Calculated properties

With r²SCAN+D3(BJ)-ATM, we obtain for Ca2ScTaO6 [R-3] (remark: without LO-TO splitting) a maximum zone-center phonon frequency (no LO-TO splitting) of 840 cm-1.
With DFT-PBEsol, we obtain for La2Ni3Ge [P-6m2, #187] a volume of 19.4 A^3/atom.
Calculations on PtSeS [P2/m, #10] with r²SCAN+rVV10 (remark: without LO-TO splitting) yield a maximum zone-center phonon frequency (no LO-TO splitting) of 342 cm-1.
Calculations on BaTa2O6 [P-31m, #162] with DFT (LDA) yield a formation enthalpy of -3.33 eV per atom.
With DFT-r2SCAN, we obtain for Li6YLuAs4 [C2/m, #12] (+1% isotropic strain within the (100) plane) a volume of 17.4 A^3/atom.
Calculations on 2H delafossite AgAlO2 (uniaxial [0001] strain of +3%, laterally clamped) with DFT-r2SCAN yield a low-frequency dielectric constant of 10.5.
Calculations on Mg3Zn2S5 [R-3m, #166] with DFT-r2SCAN yield a formation enthalpy of -1.28 eV per atom.
With HSE06@PBE, we obtain for calcite-type GaBO3 [R-3c] (+0.8% uniaxial strain along [0001]) a calculated smallest direct gap of 5.980 eV.